First-principles data

| Formula | Method | Remark | Result |
|---|---|---|---|
| gas-phase reaction AsH2(tBu) + NH3 → AsH(tBu)(NH2) + H2 | PBE0-D3(BJ) | - | magnitude of the transition state's imaginary frequency 1029 cm-1; N-H distance in the transition state (breaking bond) 1.136 Å; As-H distance in the transition state (breaking bond) 2.141 Å; H-H distance in the transition state (forming bond) 1.257 Å; As-N distance in the transition state (forming bond) 2.005 Å |
| gas-phase reaction AsH2Cl → AsH + HCl | PBE0-D3(BJ) | - | magnitude of the transition state's imaginary frequency 544 cm-1; As-H distance in the transition state (breaking bond) 1.881 Å; As-Cl distance in the transition state (breaking bond) 2.747 Å; Cl-H distance in the transition state (forming bond) 1.414 Å |
| gas-phase reaction PH2(NEtMe) → PH3 + MeN=CHMe | PBE0-D3(BJ) | - | magnitude of the transition state's imaginary frequency 621 cm-1; C-H distance in the transition state (breaking bond) 2.175 Å; P-N distance in the transition state (breaking bond) 1.803 Å; P-H distance in the transition state (forming bond) 1.789 Å |
| the gas-phase reaction ZnMe(StBu) → ZnMe(SH) + Me2C=CH2 | PBE0-D3(BJ) | - | magnitude of the transition state's imaginary frequency 1033 cm-1; C-H distance in the transition state (breaking bond) 1.208 Å; S-C distance in the transition state (breaking bond) 2.846 Å; S-H distance in the transition state (forming bond) 1.934 Å |
| gas-phase reaction SiH3Cl + NH3 → SiH2Cl(NH2) + H2 | PBE0-D3(BJ) | - | magnitude of the transition state's imaginary frequency 1443 cm-1; N-H distance in the transition state (breaking bond) 1.234 Å; Si-H distance in the transition state (breaking bond) 1.815 Å; H-H distance in the transition state (forming bond) 1.120 Å; Si-N distance in the transition state (forming bond) 1.847 Å |
| gas-phase reaction cyclo[CH2CH2CH2CH2CH2] → cyclo[CH2CH2CH2CHCH] + H2 | PBE0-D3(BJ) | - | magnitude of the transition state's imaginary frequency 1841 cm-1; shortest C-H distance in the transition state (breaking bond) 1.546 Å; longest C-H distance in the transition state (breaking bond) 1.567 Å; H-H distance in the transition state (forming bond) 1.003 Å |
| the gas-phase reaction TeH(OtBu) → Te + tBuOH | PBE0-D3(BJ) | - | magnitude of the transition state's imaginary frequency 1503 cm-1; Te-H distance in the transition state (breaking bond) 1.756 Å; Te-O distance in the transition state (breaking bond) 2.140 Å; O-H distance in the transition state (forming bond) 1.395 Å |
| gas-phase reaction AlCl2(OMe) → AlHCl2 + HCHO | PBE0-D3(BJ) | - | magnitude of the transition state's imaginary frequency 388 cm-1; C-H distance in the transition state (breaking bond) 2.126 Å; Al-O distance in the transition state (breaking bond) 1.933 Å; Al-H distance in the transition state (forming bond) 1.630 Å |
| gas-phase reaction MoCpMe(CO)3 + H2 → MoHMe(CO)3 + CpH | PBE0-D3(BJ) | - | magnitude of the transition state's imaginary frequency 783 cm-1; H-H distance in the transition state (breaking bond) 1.370 Å; Mo-C distance in the transition state (breaking bond) 2.727 Å; C-H distance in the transition state (forming bond) 1.307 Å; Mo-H distance in the transition state (forming bond) 1.786 Å |
| gas-phase reaction GeH3(NiPr2) → GeH3(NHiPr) + propene | PBE0-D3(BJ) | - | magnitude of the transition state's imaginary frequency 1020 cm-1; C-H distance in the transition state (breaking bond) 1.707 Å; N-C distance in the transition state (breaking bond) 1.607 Å; N-H distance in the transition state (forming bond) 1.138 Å |
| the gas-phase reaction SiH3(NsBu2) + NH3 → SiH2(NH2)(NsBu2) + H2 | PBE0-D3(BJ) | - | magnitude of the transition state's imaginary frequency 1351 cm-1; N-H distance in the transition state (breaking bond) 1.211 Å; Si-H distance in the transition state (breaking bond) 1.897 Å; H-H distance in the transition state (forming bond) 1.129 Å; Si-N distance in the transition state (forming bond) 1.885 Å |
| the gas-phase reaction SiMe3(OEt) → SiMe3(OH) + C2H4 | PBE0-D3(BJ) | - | magnitude of the transition state's imaginary frequency 1956 cm-1; C-H distance in the transition state (breaking bond) 1.374 Å; O-C distance in the transition state (breaking bond) 1.912 Å; O-H distance in the transition state (forming bond) 1.285 Å |
| gas-phase reaction GeMe3(vinyl) → GeHMe3 + C2H2 | PBE0-D3(BJ) | - | magnitude of the transition state's imaginary frequency 308 cm-1; C-H distance in the transition state (breaking bond) 1.230 Å; Ge-C distance in the transition state (breaking bond) 3.148 Å; Ge-H distance in the transition state (forming bond) 1.760 Å |
| gas-phase reaction Sc(NEtMe)3 → ScH(NEtMe)2 + MeN=CHMe | PBE0-D3(BJ) | - | magnitude of the transition state's imaginary frequency 258 cm-1; C-H distance in the transition state (breaking bond) 2.137 Å; Sc-N distance in the transition state (breaking bond) 2.227 Å; Sc-H distance in the transition state (forming bond) 1.928 Å |
| the gas-phase reaction CoCp2 + HF → CoCpF + CpH | PBE0-D3(BJ) | a ground state's spin is unsure | magnitude of the transition state's imaginary frequency 904 cm-1; F-H distance in the transition state (breaking bond) 1.165 Å; Co-C distance in the transition state (breaking bond) 3.060 Å; C-H distance in the transition state (forming bond) 1.387 Å; Co-F distance in the transition state (forming bond) 1.907 Å |
| the gas-phase reaction MoO(NMe2)4 → Mo(O)H(NMe2)3 + MeN=CH2 | PBE0-D3(BJ) | - | magnitude of the transition state's imaginary frequency 364 cm-1; C-H distance in the transition state (breaking bond) 1.569 Å; Mo-N distance in the transition state (breaking bond) 2.541 Å; Mo-H distance in the transition state (forming bond) 1.784 Å |